| Crystal | Method | Remark | Result |
|---|---|---|---|
| Bi(01-12)/CsAuCl3(001) interface | r2SCAN+rVV10 | this method failed a lab check: work of separation | work of separation 0.19 J/m² |
| AgInSe2(110)/AgGaTe2(110) interface | r2SCAN+rVV10 | - | work of separation 0.87 J/m²; shortest distance across 2.43 Å; interface dipole 0.20 eV |
| TiS3(001)/CuBr(110) interface | r2SCAN+rVV10 | - | work of separation 0.20 J/m²; shortest distance across 2.19 Å; interface dipole 0.04 eV |
| ZnO(11−20) with a CuZn(110) overlayer | r2SCAN+rVV10 | this method failed a lab check: a work of adhesion's change between two substrates | work of separation 1.28 J/m²; work of adhesion (at most twice the metal's surface energy) 1.28 J/m²; contact angle 102 degrees |
| CaCl2(100)/rhombohedral CuAlO2(01-12) interface | r2SCAN+rVV10 | - | work of separation 0.48 J/m²; shortest distance across 2.32 Å; interface dipole 1.09 eV |
| YCo5(10-10)/CaMgC2O6(10-14) interface | r2SCAN+rVV10 | this method failed a lab check: work of separation | work of separation 1.07 J/m² |
| Tl2PtCl6(111)/InSe(0001) [P-6m2] interface | r2SCAN+rVV10 | - | work of separation 0.26 J/m²; shortest distance across 3.41 Å; interface dipole 0.11 eV |
| AlP(111)A/TlInSe2(100) interface | r2SCAN+rVV10 | - | work of separation 0.86 J/m²; shortest distance across 2.26 Å; interface dipole -0.90 eV |
| TiSi(001)/HgCdTe2(100) [zincblende (110)] interface | r2SCAN+rVV10 | this method failed a lab check: work of separation | work of separation 1.39 J/m² |
| KZnF3(110)/CaF2(110) interface | r2SCAN+rVV10 | - | work of separation 0.79 J/m²; shortest distance across 2.25 Å; interface dipole 1.87 eV |
| TiO2(112) [I41/amd]/KF(100) interface | r2SCAN+rVV10 | - | work of separation 0.36 J/m²; shortest distance across 2.65 Å; interface dipole 1.06 eV |
| PdAs2(111)/GeSb2Te4(0001) interface | r2SCAN+rVV10 | this method failed a lab check: work of separation | work of separation 0.83 J/m² |
| SnF4(001)/AlInAs2(001) [zincblende (100)] interface | r2SCAN+rVV10 | - | work of separation 0.54 J/m²; shortest distance across 2.33 Å; interface dipole 2.24 eV |
| ZnSnAs2(101)/PdF4(110) interface | r2SCAN+rVV10 | - | work of separation 1.36 J/m²; shortest distance across 1.94 Å; interface dipole -3.73 eV |
| Ba2ZrO4(001)/HgCdTe2(001) [zincblende (100)] interface | r2SCAN+rVV10 | - | work of separation 0.41 J/m²; shortest distance across 2.21 Å; interface dipole -1.41 eV |
| Pm-3m NiAl(110) on P-3m1 La2O3(01-11) | r2SCAN+rVV10 | this method failed a lab check: work of separation | work of separation 1.10 J/m² |